{"compound": "Si(100)-(2×1), with one H on each dimer atom", "system": "etch step (*Si)2(*SiH)SiF + HF(g) + HF(g) → (*Si)2SiF2 + *SiH2 + HF(g) (HF breaking the Si-Si dimer bond, with a second HF as the proton's relay), 1.18 nm² cell", "method": "r2SCAN+rVV10", "remark": "not checked against measurements; other bonds change too; the product probably lies well above its usual form", "ΔEr from isolated reactants to desorbed products [eV]": 0.37}
{"compound": "C segregant at the Ta-terminated Mo(110)/WC-type TaN(0001) coincidence interface", "system": "one solute per 1.05 nm² of interface, lattice-matched at 15:14 surface cells with a 0.4° twist, mismatch strain of 1.4% and -0.7% taken up by TaN", "method": "r²SCAN", "remark": "not checked against measurements; an idealized interface, with no sites tried inside the TaN", "solute trapping energy at the most stable trap site relative to an interstitial site in bulk Mo, negative if trapped [eV]": -2.22}
{"compound": "gaseous SiCl3(NHMe)", "system": "name: trichloro(methylamino)silane", "method": "ωB97X-D3(BJ)", "ZPVE [eV]": 1.657}
{"compound": "gas-phase reaction Si(OCH3)3(CH2CH2CH3) + SiH(OSiH3)3 → SiH(OCH3)2(CH2CH2CH3) + Si(OCH3)(OSiH3)3", "system": "second reactant: a molecular model of a hydride; surface modeled: silica", "method": "ωB97X-D3(BJ)", "molar activation entropy from infinitely separated reactants along the singlet reaction path at 1 bar and 298 K [J/(mol K)]": -227.3, "zero-point vibrational energy contribution to the enthalpy of activation from separated reactants along the singlet path [kJ/mol]": 7.6}
{"compound": "free-standing (101) slab of polar orthorhombic (Pca21) ZrO₂ with 8 cation layers", "system": "polar c axis, coverage of 3 NH₃ per 37 Å² on each face", "method": "r2SCAN+rVV10", "remark": "not checked against measurements; it may have no barrier to the lower form; only metastable", "average M–OH bond length for OH attached to 1 metal center at the P+ surface [Å]": 2.14, "average net Bader charge of 1-fold cation-coordinated OH at the positive polar surface [e]": -0.72}
{"compound": "the reaction AlHCl* → AlCl* + H* on Ni(111)", "method": "rev-vdW-DF2", "remark": "this method missed its lab check; the saddle is mainly another motion than the bond's breaking", "activation barrier relative to the adsorbed reactant [eV]": 0.23}
{"compound": "gas-phase protonolysis TS for WF₆ + HCOOH → W(HCOO)F₅ + HF", "system": "S = 0 pathway", "method": "ωB97X-V", "length of the forming H–F bond [Å]": 0.97, "Mayer bond order of the forming H-F bond": 0.86}
{"compound": "the gas-phase insertion SnCl4 + SiCl2 → Sn(SiCl3)Cl3", "method": "r2SCAN-D4//ωB97X-D3(BJ)", "remark": "the same calculation in ωB97M-V missed its lab check on activation energies", "singlet TS enthalpy relative to isolated reactants (T = 298 K) [kJ/mol]": -23.7}
{"compound": "interstitial N₂ molecule in 1:3:2 amorphous In-Ga-Zn oxide (ratio In:Ga:Zn)", "system": "Fermi level at the bottom of the conduction band, with N₂ gas as the reference state", "method": "HSE06", "remark": "a learned potential made the glass; not checked against measurements; without dispersion", "standard deviation of the energy of formation at charge 0 across sites neighbouring voids [eV]": 0.33}
{"compound": "wet-etch step in which aqueous OH⁻ breaks the Sn-O bond of the SnO₂ cluster model Sn(OH)₃-OSn(OH)₃", "system": "hydrolytic pathway, 1 M etchant, 3 added explicit waters", "method": "r2SCAN-D4/SMD//B3LYP-D4", "remark": "this method missed its lab check; the change with temperature is unreliable; the metal has fewer neighbors than in many solids, so may react far more easily than its film; the metal may hold too few waters; ωB97M-V's barriers on metals are below measured ones; forms with a further bridge, which can be much lower, were left out", "decadic logarithm of the Eyring–Polanyi rate per bond in s⁻¹ at 80 °C with etchant at 1 mol dm⁻³": 6.6}
{"compound": "gas-phase dissociative electron attachment e⁻ + SnMe3I → SnMe3⁻ + I", "method": "B2GP-PLYP-D3(BJ)//ωB97X-D3(BJ)", "remark": "not checked against measurements", "thermochemical threshold at 0 K [eV]": 1.55}
{"compound": "Zr-alloyed anatase TiO₂ with 5 Zr on the Ti sublattice per 8 formula units", "system": "single quasirandom P2 supercell at zero stress, a ≤ b along the ideal anatase axes, single-domain state at 0 K with strain held fixed", "method": "LDA", "remark": "the same calculation in r2SCAN+rVV10 missed its lab check", "relative permittivity εr in the b direction from the D–E chord between ±1 MV/cm": 25.4, "P_ind along b (E = 1 MV/cm, stiffer sense) [μC/cm²]": 2.15, "stored energy density ∫E dP from 0 to 1 MV/cm along b, on the stiffer side of the P–E curve [J/cm³]": 1.07, "induced polarization ΔP at E = 1 MV/cm in the more polarizable sense of b [μC/cm²]": 2.17, "stored energy density at 1 MV/cm along the b axis for the softer field polarity [J/cm³]": 1.09}